First-principles data

According to DFT-r2SCAN, Al₄Au₃Sr [P4/mmm] has a hyperbolic bandwidth of 0.00 eV and a mean ε2 over 800–2500 nm (interband only, no Drude term) of 31.